First-principles data

crystal & space group & method & result \\
\hline
InNiMg3 & Pmma & r²SCAN & average Bader charge of Mg 1.44 e; average Bader charge of Ni -2.72 e; average Bader charge of In -1.60 e \\
Ru5VZr4 & P4/mmm & r²SCAN & Zr 4d electron count per atom (filled states) 2.9; occupied Zr 4d band center relative to the Fermi level -2.99 eV; V 3d electron count per atom (filled states) 3.7; occupied V 3d band center relative to the Fermi level -2.38 eV; Ru 4d electron count per atom (filled states) 7.4; occupied Ru 4d band center relative to the Fermi level -2.86 eV \\
Zn3LaAs3 & Pnma & r²SCAN & effective mass of holes in the c direction 0.36 mₑ; effective hole mass parallel to b 0.68 mₑ; effective hole mass parallel to a 0.99 mₑ \\
Ga2Zn2Au2Mg & C2/m & r²SCAN & mean Bader atomic volume of magnesium 5.9 Å3; mean Bader atomic volume of gold 25.4 Å3; mean Bader atomic volume of zinc 14.8 Å3; mean Bader atomic volume of gallium 17.1 Å3 \\
TaYEu2O7 & Cmcm & r²SCAN & conduction-band density-of-states effective mass 7.2 mₑ; effective density of states in the conduction band at room temperature 4.8e+20 per cm³; CB1–CB2 separation within the CBM spin channel 0.00 eV; E_CBM(opposite spin) − E_CBM 2.98 eV; effective mass of a hole (m*_h) 3.9 mₑ; m*_DOS,h 2.4 mₑ \\
SnHfS4 & C2/m & r2SCAN+rVV10 & Hf 5d electron count per atom (filled states) 2.5; Sn 5s electron count per atom (filled states) 1.1; occupied Sn 5s band centre relative to the VBM -8.10 eV; Sn 5p electron count per atom (filled states) 2.0; S 3p electron count per atom (filled states) 4.6; occupied S 3p band centre relative to the VBM -2.27 eV \\
TlCsGeO2Se & P-1 & r2SCAN+rVV10 & Ge 4s electron count per atom (filled states) 0.7; occupied Ge 4s band centre relative to the VBM -8.05 eV; Ge 4p electron count per atom (filled states) 1.1; occupied Ge 4p band centre relative to the VBM -4.53 eV; O 2p electron count per atom (filled states) 5.0; occupied O 2p band centre relative to the VBM -3.32 eV \\
Fe4SnSb12 & Im-3 & r²SCAN & second-order elastic constant C11 163 GPa; second-order elastic constant C12 25.5 GPa; second-order elastic constant C44 37.8 GPa \\
NpTlCs2Cl6 & Pmmn & r2SCAN+U & μ_0M_s 0.12 T \\
GaCa3P & Pnma & r2SCAN+rVV10 & formation energy -0.82 eV atom⁻¹ \\
Ta10MgBa4O30 & Imm2 & r²SCAN & E(VB) − E(VB−1) 0.00 eV \\
Ni7Pt5 & C222 & HSE06 & theoretical bandgap energy 0.00 eV \\
Co2CsCl6 & C2/m & r2SCAN+U+rVV10 & formation energy -1.17 eV atom⁻¹ \\
In3Cu2Zr3 & P-62m & r²SCAN & Zr 4d electron count per atom (filled states) 3.2; occupied Zr 4d band center relative to the Fermi level -1.77 eV; Cu 3d electron count per atom (filled states) 9.6; occupied Cu 3d band center relative to the Fermi level -3.38 eV; In 5s electron count per atom (filled states) 1.1; occupied In 5s band center relative to the Fermi level -5.94 eV \\
SrBaGeSe4 & P2_1/m & r2SCAN+rVV10 & second-order elastic constant C46 -3.0 GPa \\
C17H14N2O4 & P-1 & r2SCAN+rVV10 shifted to the HSE06 gap & refractive index n (λ → ∞) 1.90; ε_inf 3.61; index of refraction n for 589 nm light 2.00; double refraction at long wavelengths 0.705; double refraction for 589 nm light 0.880; direct absorption edge (α = 1 μm⁻¹) 3.14 eV \\
Sr2NiPdIn4 & Amm2 & r²SCAN & reflectivity (450 nm) 52 %; reflectivity (550 nm) 51 %; reflectivity (633 nm) 49 %; reflectivity (650 nm) 50 % \\
Fe3HfB2 & P6/mmm & r²SCAN & σ_abs/V for a small spherical nanoparticle in water at λ = 400–700 nm 15 μm²/μm³; σ_abs/V for a small spherical nanoparticle in water at λ = 700–1350 nm 4.2 μm²/μm³ \\
Zn2EuSi2 & I4/mmm & r²SCAN & interband ε_2 averaged over 800–2500 nm 21 \\
In8AgPt6 & R-3 & r²SCAN & σ_abs/V for a small spherical nanoparticle in water at λ = 400–700 nm 17 μm²/μm³; σ_abs/V for a small spherical nanoparticle in water at λ = 700–1350 nm 6.9 μm²/μm³ \\
SnMnTl2Te4 & I-42m & r2SCAN+rVV10 & splitting between the top valence band and the next same-spin band 0.40 eV \\
C32H28CuN4O8 & P-1 & HSE06 & theoretical bandgap energy 2.10 eV \\
SrB5O7F3 & Cmc21 & r²SCAN & principal EFG component V_zz at the Sr site 3.18 ×10²¹ V/m²; EFG asymmetry parameter η at the Sr site 0.01; size of the Sr NMR quadrupolar coupling C_Q 23.5 MHz; maximum strontium nuclear quadrupole resonance (NQR) frequency 3.91 MHz \\
CuCoIrS4 & Imma & r²SCAN & Cu 3d partial density of states at the Fermi level per eV per Cu atom 0.59; Co 3d partial density of states at the Fermi level per eV per Co atom 0.48; Ir 5d partial density of states at the Fermi level per eV per Ir atom 0.85; S 3p partial density of states at the Fermi level per eV per S atom 0.60 \\